Computed values

With r²SCAN ΔSCF on r²SCAN+rVV10 geometries, we obtain for a surface Hf atom (bonded to 5 O and N, and to O of the adsorbate; 1.1 Å below the adsorbate-free surface's top heavy atom) beside intact adsorbed hexafluoroacetylacetone (enol) on aminated m-HfO2(001) with 3.8 bridging NH2/nm² and 3.8 bridging OH/nm² (surface coverage 0.95 nm⁻²) (remark: its lab check passed, but had no case like this; the surface is metastable, as it has a lower form; its calibration, in a metal, may not carry over; at best metastable, as a reacted form is lower; a bond of the surface opens; less sure for a transition metal in a compound) a Hf 4f7/2 binding energy (referenced to the vacuum level of the adsorbate-free surface, calibrated to one measured line) of 20.69 eV.